DFT results

With PET-MAD, on structures that it relaxed and DFT didn't, we obtain for the Zr<sub>2</sub>ZnAs (100) surface (space group P2<sub>1</sub>/m, #11) (remark: on (100), with the saddle 2.05 eV below the gas) a barrier to splitting gaseous CO by a learned potential, which relaxed the structures of 0.00 eV.
With PET-MAD, on structures that it relaxed and DFT didn't, we obtain for the Ta<sub>4</sub>AlC<sub>3</sub> MAX phase (0001) surface (remark: on the Ta side of (0001), with the saddle 1.26 eV below the gas) a barrier to splitting gaseous CO by a learned potential, which relaxed the structures of 0.00 eV.